{"formula": "AlGa₂PAs₂", "sg": "P3m1, no. 156", "case": "(112̄0)-oriented surface, 5.9 Å film", "xc": "DFT (PBEsol)", "electron affinity χ [eV]": 5.01}
{"formula": "ordered In₀.₆Ga₀.₂Al₀.₂Sb", "sg": "R3m, no. 160", "case": "(112̄0)-oriented surface, 4.5 Å film", "xc": "DFT (PBE)", "ionization potential [eV]": 4.88}
{"formula": "NbSiC₂", "sg": "R3m, no. 160", "case": "(112̄0)-oriented surface, 6.4 Å film", "xc": "DFT (PBEsol)", "ionization potential [eV]": 4.16}
{"formula": "Zn₄Na₄SiCSe₂", "sg": "I4mm, no. 107", "xc": "DFT (PBEsol)", "E_form [eV per atom]": -0.18}
{"formula": "LaTaO4", "sg": "Cmc21", "case": "(010) surface, 7.3 Å film", "xc": "DFT (PBEsol)", "electron affinity χ [eV]": 3.25}
{"formula": "MgZnF4", "sg": "P-421m", "case": "(100) surface, 9.5 Å film", "xc": "HSE06@PBE", "theoretical smallest direct gap [eV]": 6.913}
{"formula": "ordered AlAs₀.₃₇₅P₀.₁₂₅Sb₀.₅", "sg": "I4̄m2, no. 119", "xc": "DFT (PBEsol)", "Vickers hardness (empirical model) [GPa]": 5.098, "polycrystalline longitudinal sound velocity [km s⁻¹]": 5.276, "transverse wave speed c_T in a polycrystalline solid [km s⁻¹]": 2.949, "θ_D from the mean sound velocity [K]": 331.5}
{"formula": "SnGeTiSiO8", "sg": "Imm2", "xc": "hybrid DFT (HSE06)", "theoretical widest gap in the density of states around E_F [eV]": 3.682, "theoretical HOMO-LUMO energy gap ΔE_HL [eV]": 3.682}
{"formula": "Pd2GeSi", "sg": "P21/m", "case": "(001) surface, 6.3 Å film", "xc": "DFT (PBE)", "mean density of states in a window of roughly ±0.2 eV centred on E_F [states/eV per atom]": 0.590}
{"formula": "galena (lead monosulfide)", "case": "(001)-oriented surface, 18.0 Å film", "xc": "DFT (PBE)", "electron affinity χ [eV]": 3.35, "lab value": "PbS (Fm-3m): electron affinity = 4.6 eV (300 K)"}
{"formula": "ordered In₀.₅Ga₀.₅S₀.₅Se₀.₅", "sg": "P6̄m2, no. 187", "xc": "SevenNet-0+D3(BJ) (machine-learned potential)", "bulk modulus K [GPa]": 34}
{"formula": "hcp elemental iron", "sg": "P6₃/mmc, no. 194", "case": "(0001)-oriented surface, 15.4 Å film", "xc": "MEAM (force field)", "surface energy per unit area [J/m^2]": 2.11, "lab value": "Fe (δ, Im-3m): mean surface energy = 2.22 J/m² (high temperature, printed temperature unit doubtful)"}
{"formula": "CoRu₃", "sg": "C2/m, no. 12", "case": "(001)-oriented surface, 9.1 Å film", "xc": "DFT (r2SCAN)", "magnetization M [μ_B/atom]": 0.61}
{"formula": "MgBeO₂", "sg": "P3m1, no. 156", "xc": "DFT (PBE)", "V/N [A^3/atom]": 9.6}
{"formula": "ordered In₀.₂Ga₀.₈Sb", "sg": "Cm, no. 8", "case": "neutral Ga_Sb defect (site 5 of 5), 30-atom cell, from the pure elements", "xc": "PBE+D3(BJ)", "remark": "doubtful: it includes the strain energy of another functional's geometry", "defect formation energy [eV]": 0.90}
{"formula": "A15 trivanadium silicide", "sg": "Pm3̄n, no. 223", "case": "neutral Si_V defect, 32-atom cell", "xc": "DFT (r2SCAN)", "remark": "doubtful: the average over energy may be far from the value at the Fermi level itself, and can even change the other way", "mean density of states in a window of roughly ±0.4 eV centred on E_F [states/eV per atom]": 0.916}